First-principles data

| Compound | Case | Theory | Remark | E_seg relative to a substitutional site in bulk Mo (negative if bound) [eV] |
|---|---|---|---|---|
| Sn at the bcc Mo Σ9 (114)[1-10] symmetric tilt GB | one Mo atom replaced by solute per 0.84 nm² of GB, 2.1 Å from the boundary plane | r²SCAN | this method missed its lab check | -0.46 |